First-principles data

| Formula | Space group | Case | Functional | Calculated energy band gap [eV] |
|---|---|---|---|---|
| As1 B1 P1 Tl1 | #160 | same cell size and shape as InBPAs | HSEsol+SOC | 0.00 |